Computed values

[HISS] corundum (Al2O3), pair made of interstitial hydrogen and carbon replacing oxygen (H_i–C_O), spin-polarized, total moment 1 μB at charge state +2 and 0 μB at charge state +1, not the lowest-energy structure but a metastable one at charge state +2 (remark: one charge is never the lowest (negative U); such values missed their lab check): 0 K emission peak width (FWHM) for capture of a CBM electron by the +2 charge state = 0.92 eV
[HSE] Si-I, pair made of interstitial carbon and germanium at a substitutional site (C_i–Ge_Si), total spin moment of 1 μB in the +1 charge state and 0 μB in the 0 charge state (remark: such values missed their lab check): 0 K emission peak width (FWHM) for capture of a CBM electron by the +1 charge state = 0.14 eV, full width at half maximum of the emission band at 0 K for hole capture at charge 0 = 0.13 eV